Mn3BiI3 (#6) | HSE12s (remark: not the ground state; doubtful: it relaxed to a cell whose proportions differ from the given one's by over 8%) | calculated band gap 0.74 eV